Q: What does vdW-DF3-opt2 give for Sn3Ge7Si2 in C2?
A: The density of states within about 0.4 eV of the Fermi level is 0.092 states/eV per atom.